| crystal | symmetry | case | theory | remark | result |
|---|---|---|---|---|---|
| Sc3Ga4Ge2 | P-62m | - | HSE06 | - | density of states within about 0.2 eV of the Fermi level 0.325 states/eV per atom |
| Zr10Si7 | P-31m | neutral carbon interstitial, calculated in a cell of 34 atoms | r2SCAN | - | largest shift of a host atom 0.181 Å |
| Rb2MgFeH6(11-20) surface | P-3m1 | 6.0 Å thick film | HSE06 | - | electron affinity 1.3 eV |
| Pd3Au3InSb | Pm | - | HSE06 | - | formation energy -0.4 eV/atom |
| SnTe3 | P4/nmm | (100) surface, 8.8 Å film | LDA | - | work function 4.7 eV |
| PdZrMoSe6 | Cm | neutral palladium self-interstitial, 27 atoms per supercell, pure elements as reference | r2SCAN | doubtful: it includes the strain energy of another functional's geometry | formation energy 0.0 eV |
| InGa7Te2Se6 | P1 | sulfur on the tellurium site (next to 1 Ga and 2 In), 1 out of 4 | LDA | - | theoretical gap between filled and empty levels 0.174 eV |
| Au5Cu4Ge | P4/mmm | - | HSE06 | doubtful: it includes the strain energy of another functional's geometry | formation energy 0.0 eV/atom |
| HfZr2TiN4 | P4mm | molybdenum on the zirconium site (site 1 of 2), 1 out of 8 | HSE06 | - | substitution energy 3.1 eV |
| Sc2V2AsP3O16 | Cm | - | HSE06 | - | largest spin moment on one atom 1.874 μB |
| SrPtAl6 | P4/mmm | Cu substituting for Pt, 1 in 4 | r2SCAN+SOC | - | substitution energy 2.5 eV |
| B2 PdCu | Pm-3m | lead on the palladium site, 1 out of 16 | HSE06 | doubtful | density of states within about 0.4 eV of the Fermi level 0.212 states/eV per atom |